Task: estimate the DFT (r2SCAN) result for K3Zn2SnF9 [P-3m1].
Answer: mean Bader atomic volume of potassium 19.5 Å³, mean Bader atomic volume of zinc 8.4 Å³, mean Bader atomic volume of tin 19.1 Å³ and mean Bader atomic volume of fluorine 15.1 Å³

Q: What does r²SCAN+rVV10 give for ThOI [R-3m]?
A: The mean Bader atomic volume of thorium is 21.9 Å³, the mean Bader atomic volume of oxygen is 12.6 Å³ and the mean Bader atomic volume of iodine is 43.5 Å³.

Q: What does r²SCAN+rVV10 give for C26H16N8O4 [P-1]?
A: The mean Bader atomic volume of carbon is 8.7 Å³, the mean Bader atomic volume of hydrogen is 5.1 Å³, the mean Bader atomic volume of oxygen is 16.4 Å³ and the mean Bader atomic volume of nitrogen is 14.7 Å³.

Q: What does DFT (r2SCAN) give for LiCm(CN2)2 [P21/m]?
A: The mean Bader atomic volume of lithium is 3.1 Å³, the Bader basin volume averaged over Cm sites is 17.4 Å³, the mean Bader atomic volume of carbon is 6.2 Å³ and the mean Bader atomic volume of nitrogen is 15.7 Å³.